First-principles data

| Formula | Space group | Theory | Enthalpy of formation [eV atom⁻¹] |
|---|---|---|---|
| monoclinic In4STe5 | C2/m | HSE06 hybrid DFT | -0.32 |